r²SCAN gives barium thorate (R-3c, no. 167) an E_f of -3.6 eV atom⁻¹. r²SCAN+rVV10 predicts that Al9Sb7Te3 (Cm) has a ρ_calc of 4.13 g/cm³, a decomposition energy (negative if stable) of 21 meV/atom and a cohesive energy per atom of 3.49 eV atom⁻¹. HSE06+D3 predicts that (As2)(S6)2(As4O6)2 (R-3m) has a cell volume per atom of 25 Å³/atom. r²SCAN predicts that La2NiSe2S2 (I4/mmm, no. 139) has a maximum on-site magnetic moment of 1.13 μB, a J_s of 0.00 T and an energy advantage of parallel spin alignment over the best alternative arrangement of -172 meV per magnetic atom. HSE predicts that CaY4ReIr2AlH24 (R3m) has a theoretical VBM–CBM gap of 2.9 eV. r²SCAN+rVV10 predicts that ordered Cd0.5Zn0.5Te0.5Se0.5 (R3m, no. 160) has a bulk modulus B_0 of 53 GPa. r²SCANh gives CuTcO4 (P3121) a theoretical E_g^dir of 1.96 eV, a theoretical band gap including spin-orbit coupling of 1.87 eV, a ρ_calc of 3.78 g/cm³ and a decomposition energy (negative if stable) of 51 meV/atom. When BaSi2 (Pnma) is measured, the thermal conductivity is 1.55 W/(m K) (293 K, approximate). r²SCAN gives orthorhombic BaSi2 (Pnma) (temperature: 300) a highest principal lattice thermal conductivity (LTC) at 300 K from an r2SCAN phonon BTE calculation of 1.59 W m⁻¹ K⁻¹, a directionally averaged lattice thermal conductivity κ_l at 300 K for a monoisotopic composition (Peierls–Boltzmann equation, r2SCAN) of 1.45 W m⁻¹ K⁻¹, a fractional four-phonon contribution to the inverse lifetime of heat-carrying phonons at 300 K from Boltzmann transport theory at the r2SCAN level of 4.9 %, a r2SCAN BTE mean free path Λ_50 at 50% thermal conductivity accumulation at 300 K of 34.2 nm, an a-axis lattice thermal conductivity at 300 K (r2SCAN, phonon BTE) of 1.31 W m⁻¹ K⁻¹ and a lattice thermal cond. κ_latt ∥ b (T = 300 K, r2SCAN, Boltzmann eq.) of 1.59 W m⁻¹ K⁻¹. r²SCAN gives LiPa2Os4Sn (P4/mmm) a shear elastic modulus of 43 GPa and an elastic modulus (E) of 120 GPa. r²SCAN gives the lanthanum magnesium phosphide LaMgP2 (P21/c, no. 14) a magnetization M of 0.0 Bohr magnetons per atom. isotropic Eliashberg theory in r²SCAN predicts that the scandium indium sulfide ScIn2S4 (Cmmm, no. 65) has a T_c (isotropic Migdal–Eliashberg) of 0.1 K. r²SCAN+D4 gives the titanium vanadium oxide TiV6O17 (C2/m, no. 12) a ρ_calc of 3.36 g/cm³ and a decomposition energy (negative if stable) of 58 meV/atom. r²SCAN predicts that Mg2AlTaN4 (Pc) (remark: without LO-TO splitting) has a highest phonon wavenumber at q = 0 (without LO–TO splitting) of 866 1/cm. r²SCAN predicts that the radium titanium oxide RaTiO3 (R3m, no. 160) has a max. k_t² of 45.2 %, a maximum longitudinal piezoelectric stress coefficient of 3.87 C/m², a maximum piezoelectric voltage constant g_33 of 268.9 mV m/N, a d_h of 19.6 pC/N, a minimum principal strain per unit electric field along the polar axis of 4.5 pC/N and a max. thickness-shear k² of 96.7 %. Boltzmann equation in r²SCAN gives Li2ScMgSnSb (P3m1) (remark: without scattering by electrons; metallic, and in good metals electrons carry most of the heat; the lattice part leaves out scattering by electrons, so may be too high) a highest-to-lowest directional ratio of lattice thermal conductivity κ_l at 300 K obtained by solving the BTE with r2SCAN force constants of 1.03, a lattice thermal conductivity along the least conductive direction at 300 K (BTE, r2SCAN) of 2.05 W m⁻¹ K⁻¹, a direction-averaged lattice contribution to the thermal conductivity at 300 K from Boltzmann transport theory at the r2SCAN level of 2.10 W m⁻¹ K⁻¹ and a r2SCAN orientationally averaged lattice thermal conductivity κ_lat for 50 nm grains at 300 K of 1.4 W m⁻¹ K⁻¹. r²SCAN predicts that Ta2NbVIr4Ge4 (111) (I-42m, no. 121) (remark: may be polar) has a surface energy σ of 2.4 J/m².